formula, system, theory, remark, segregation energy from the same sort of site in bulk RuAl (negative if bound) at the most stable site [eV]
S-for-Ru substitution at the Σ7 [-111] (321) symmetrical tilt GB of RuAl (CsCl prototype), 1.0 at/nm² of solute, RPBE, not checked against measurements, -1.40